DFT results

Within SevenNet-l3i5 (machine-learned potential), Cd2ZnS2Te (I-4m2) is found to have an average volume per atom of 27.0 Å³/atom.